Formula; Space group; System; Theory; Remark; Result
C2 bound to the (001) face of β-Mo₂N terminated by both molybdenum and nitrogen; -; -; RPBE//rev-vdW-DF2; the same calculation in rev-vdW-DF2 missed its lab check; formation energy (against CH4(g) and H2(g)) 3.37 eV
LiPdH; P4/mmm; r2SCAN structure; r2SCAN + SOC + Boltzmann transport with a constant mean free path; not checked against measurements; "transverse orbital magnetoresistance Δρ/ρ (averaged over three axes, with field times mean free path at 100 T nm) 0.18 %; transverse orbital magnetoresistance Δρ/ρ (averaged over three axes, with field times mean free path at 1000 T nm) 9.3 %; longitudinal orbital magnetoresistance Δρ/ρ (averaged over three axes, with field times mean free path at 100 T nm) 0.014 %; longitudinal orbital magnetoresistance Δρ/ρ (averaged over three axes, with field times mean free path at 1000 T nm) 0.78 %"
Σ65 (970)[001] symmetric tilt grain boundary in bcc Ta; -; -; DFT-PBEsol; "not checked against measurements; may depend on the cell's size"; work of separation 4.46 J/m²
a-InGaZnO₄ surface, OH coverage 6.9 nm⁻²; -; "reaction O-H* + O-AlCl2* → (O)2AlCl* + HCl (later ligand exchange; following O-H* + AlCl3 → O-AlCl2* + HCl; the grafted Al is bonded to one O and one OH of the surface), in-plane supercell area 1.16 nm²"; HSE06-D3(BJ)//r2SCAN+rVV10; "r2SCAN+rVV10 missed its lab check on barriers; may be largely strain; one patch of a glass that a learned potential made; other bonds change too; the products lie above the transition state; the saddle covers only part of the step"; overall barrier (largest rise from any state to a later one, desorption included) 1.81 eV
Cl-loss channel forming TaHCl⁻ in DEA to gaseous TaHCl₂; -; -; B2GP-PLYP-D3(BJ)//ωB97X-D3(BJ); "not checked against measurements; a ground state's spin is unsure"; thermochemical threshold energy at 0 K 3.94 eV
silicon oxycarbide (amorphous, 9 at% C, 0 at% H, model formula Si₄₂C₁₀O₆₄); -; one H2O molecule, at the transition state in the bottleneck of one simulation cell, centered 2.4 Å from the nearest atom of the unperturbed glass, shortest contact H···O 1.98 Å; r2SCAN+rVV10; "the glass is a bond-switching model; for the intact gas, which may also react with the glass; the gas only turns or shifts at the saddle; the top is approximate, as no saddle converged"; "Bader charge of the molecule -0.01 e; longest bond length in the molecule 0.965 Å; largest displacement of an atom of the glass 0.21 Å; strain energy of the glass 0.10 eV"
Ag at the Σ9 (114)[1-10] symmetric tilt grain boundary in fcc Cu; -; most stable site, one solute atom per 1.08 nm²; DFT (r2SCAN); -; "shortest Ag-Cu distance from the solute 2.60 Å; Bader charge of the Ag solute -0.11 e; Voronoi volume of the Ag solute 13.6 Å³"
YRu₂Ge₂; I4/mmm; r2SCAN-relaxed structure; hybrid DFT (HSE06); -; "product ρλ of resistivity and mean free path (constant mean free path, along a) 20.1 ×10⁻¹⁶ Ω m²; product ρλ of resistivity and mean free path (constant mean free path, along c) 11.1 ×10⁻¹⁶ Ω m²; product ρλ of resistivity and mean free path (constant mean free path, from the conductivity's mean over directions) 15.8 ×10⁻¹⁶ Ω m²"
hydroxylated monoclinic ZrO2(-111), with 4.5 bridging OH per nm²; -; "surface O atom (bonded to 2 H and Zr; donating an H bond to S; 0.4 Å above the adsorbate-free surface's top heavy atom) beside reacted PhSH (split into C6H5S (on Zr) and H (on O)), coverage 0.75 per nm²"; HSE06 ΔSCF on r2SCAN+rVV10 geometries; "its lab check passed, but had no case like this; other products may be lower"; "core-level O 1s binding energy (from the vacuum level of the adsorbate-free surface, calibrated to one measured line) 537.91 eV; core-level O 1s binding-energy shift (relative to the substrate's own line) 3.28 eV"
the reaction cyclo[CH(CH2CH3)CH2CH2CH2CH2]* → cyclo[C(CH2CH3)CH2CH2CH2CH2]* + H* on Al/Co-terminated CoAl(110); -; -; rev-vdW-DF2; this method missed its lab check; "activation barrier from the adsorbed reactant 0.95 eV; energy of the transition state relative to the gas-phase reactant 0.23 eV"
Ru(0001)-p(2×2)-O (θ = 1/4, hcp sites); -; "surface Ru atom (bonded to H and 9 Ru, and to C of the adsorbate; 1.2 Å below the adsorbate-free surface's top heavy atom) beside intact adsorbed (benzene)(1,3-cyclohexadiene)ruthenium, adsorbate coverage of 0.99 per nm²"; r2SCAN ΔSCF on r2SCAN+rVV10 geometries; its lab check passed, but had no case like this; "core-level Ru 3d5/2 binding energy (from the Fermi level, calibrated to one measured line) 279.59 eV; core-level Ru 3d5/2 binding-energy shift (relative to the substrate's own line) -0.41 eV; initial-state part of the Ru 3d5/2 shift (relative to the substrate's own line) -0.40 eV; final-state (screening) part of the Ru 3d5/2 shift (relative to the substrate's own line) -0.01 eV"
H interstitial in amorphous In-Ga-Zn-O (In:Ga:Zn = 3:1:1); -; site average; hybrid DFT (HSE06); "a learned potential made the glass; not checked against measurements; some of its traps are shallow in r2SCAN, and may ionise in a larger cell"; energy as a hydroxyl beside two trapped electrons less that as a hydride (charge -1) -0.42 eV